First-principles data

formula	symmetry	system	method	remark	result
Ti2VSi2	P4/mbm, #127	-0.5% [110] uniaxial strain	DFT (r2SCAN)	-	density of states within about 0.2 eV of the Fermi level 0.487 states/eV per atom; energy relative to the unstrained cell 0.299 meV/atom; uniaxial stress, positive in tension -1.431 GPa
Pb2Ge3	C2/m, #12	constrained to the Sn2Ge3 lattice	hybrid DFT (HSE06)	-	density of states within about 0.2 eV of the Fermi level 0.065 states/eV per atom
trichromium silicide	Fm-3m, #225	constrained to the Co3Si lattice	PBEsol+SOC	-	density of states within about 0.2 eV of the Fermi level 0.912 states/eV per atom; largest spin moment on one atom 0.015 μB
ordered W0.75Mo0.25N	Pm, #6	-	AM05	-	density of states within about 0.2 eV of the Fermi level 0.674 states/eV per atom
TiPtSe4	P-3m1, #164	-	rVV10	-	density of states within about 0.2 eV of the Fermi level 0.332 states/eV per atom; shear modulus (Hill average) 25.03 GPa; Young's modulus (Hill average) 63.31 GPa; elastic constant C11 123.2 GPa; elastic constant C12 38.36 GPa; elastic constant C13 23.84 GPa
RuCo2Ag	P3m1, #156	-	MS2	-	density of states within about 0.2 eV of the Fermi level 0.730 states/eV per atom; mean Fermi velocity 3.736 10⁵ m/s; spin polarisation near the Fermi level -25.59 %; largest spin moment on one atom 1.965 μB
WPt3	I4/mmm, #139	-	DFT (PBEsol)	-	density of states within about 0.2 eV of the Fermi level 0.692 states/eV per atom; mean Fermi velocity 4.216 10⁵ m/s; Drude plasma energy (mean over directions) 5.104 eV; Drude plasma energy (in the basal plane) 5.566 eV; Drude plasma energy (along c) 4.024 eV; resistivity times mean free path, ρλ (mean over directions) 9.300 10⁻¹⁶ Ω m²
MnFe2Pt	R-3m, #166	constrained to the MnFe2Ni lattice	hybrid DFT (HSE06)	-	density of states within about 0.2 eV of the Fermi level 0.506 states/eV per atom; spin polarisation near the Fermi level -50.71 %; largest spin moment on one atom 3.782 μB
Ti6BAs2	P-62m, #189	constrained to the Ti6BP2 lattice	hybrid DFT (HSE06)	-	density of states within about 0.2 eV of the Fermi level 0.261 states/eV per atom
B19 TiAu martensite	-	(001)-plane biaxial strain: +1.5%	r2SCAN+SOC	doubtful: the average over energy may be far from the value at the Fermi level itself, and can even change the other way	density of states within about 0.2 eV of the Fermi level 0.746 states/eV per atom
WRhAl	P3_112, #151	-	hybrid DFT (HSE06)	-	density of states within about 0.2 eV of the Fermi level 0.420 states/eV per atom
W2RuAg	Cmmm, #65	-	DFT (PBEsol)	-	density of states within about 0.2 eV of the Fermi level 0.630 states/eV per atom; shear modulus (Hill average) 120.7 GPa; Young's modulus (Hill average) 316.9 GPa; Drude plasma energy (mean over directions) 5.918 eV; resistivity times mean free path, ρλ (mean over directions) 8.977 10⁻¹⁶ Ω m²; Poisson's ratio (Hill average) 0.312
Ru2NiAl3	P-3m1, #164	+4.5% equibiaxial strain in (0001), other strain components zero	hybrid DFT (HSE06)	-	density of states within about 0.2 eV of the Fermi level 0.198 states/eV per atom; energy relative to the unstrained cell 72.13 meV/atom; mean in-plane stress, positive in tension 18.28 GPa
WTaRuNi	Pmmm, #47	-	DFT (LDA)	-	density of states within about 0.2 eV of the Fermi level 0.717 states/eV per atom; mean Fermi velocity 4.929 10⁵ m/s
Ta5Pt2	I4/mmm, #139	-	SOGGA	-	density of states within about 0.2 eV of the Fermi level 0.843 states/eV per atom
Cs3AgTe	P6_3/m, #176	-	SOGGA	doubtful	density of states within about 0.2 eV of the Fermi level 0.352 states/eV per atom
TiCu3	Pm-3m, #221	-	MS1	-	density of states within about 0.2 eV of the Fermi level 1.212 states/eV per atom; mean Fermi velocity 2.773 10⁵ m/s; spin polarisation near the Fermi level 43.80 %; largest spin moment on one atom 0.912 μB
Heusler MnCo2Ti	-	-	DFT (PBEsol)	-	density of states within about 0.2 eV of the Fermi level 0.526 states/eV per atom; mean Fermi velocity 2.839 10⁵ m/s; spin polarisation near the Fermi level 53.52 %; largest spin moment on one atom 2.990 μB
Hf2Sn	I4/mmm, #139	-	DFT (LDA)	-	density of states within about 0.2 eV of the Fermi level 0.495 states/eV per atom; mean Fermi velocity 3.346 10⁵ m/s
ordered Ta0.5Nb0.5	Cmme, #67	constrained to the TaW lattice	hybrid DFT (HSE06)	-	density of states within about 0.2 eV of the Fermi level 1.092 states/eV per atom; mean Fermi velocity 5.310 10⁵ m/s
ordered Sn0.5Si0.5P	I-42d, #122	-	DFT (LDA)	-	density of states within about 0.2 eV of the Fermi level 0.139 states/eV per atom
ordered Ta0.5Nb0.5Al3	P4/mmm, #123	-	DFT (PBEsol)	-	density of states within about 0.2 eV of the Fermi level 0.784 states/eV per atom
TaNb3AsSb3	Pmm2, #25	-	HISS+SOC	-	density of states within about 0.2 eV of the Fermi level 0.161 states/eV per atom
Ti2RhPtAl2	P-6m2, #187	-	MS-PBEl	-	density of states within about 0.2 eV of the Fermi level 0.604 states/eV per atom
Ta3V	P2/m, #10	-	rMS-RPBEl	-	density of states within about 0.2 eV of the Fermi level 1.498 states/eV per atom; mean Fermi velocity 3.632 10⁵ m/s
SrLaNi2N2	P-4m2	-	TPSS	-	density of states within about 0.2 eV of the Fermi level 0.511 states/eV per atom; spin polarisation near the Fermi level 4.64 %; largest spin moment on one atom 0.218 μB
YAu2Ge2	I4/mmm, #139	at 9 GPa	HSEsol	-	density of states within about 0.2 eV of the Fermi level 0.162 states/eV per atom
Y2AuCu3	P4mm	-	HSE03+SOC	-	density of states within about 0.2 eV of the Fermi level 0.284 states/eV per atom
Ta2WNi	P4/mmm, #123	-	r2SCAN+rVV10	-	density of states within about 0.2 eV of the Fermi level 0.890 states/eV per atom; mean Fermi velocity 3.312 10⁵ m/s
LaCuNiGe2	I-4m2, #119	constrained to the LaCuAuGe2 lattice	r2SCAN+rVV10	-	density of states within about 0.2 eV of the Fermi level 0.487 states/eV per atom
ordered Sn0.5Ge2.5Pb	Cmm2, #35	-	DFT (r2SCAN)	-	density of states within about 0.2 eV of the Fermi level 0.101 states/eV per atom
RuNiAgAl2	I4mm	+2.25% biaxial strain in the (001) plane	v2-sregTM	-	density of states within about 0.2 eV of the Fermi level 0.405 states/eV per atom